Computed values

Cs5AuBr4 (I4/mmm), (001) surface, 18.0 Å film; r²SCAN; surface energy per unit area: 0.10 J m⁻²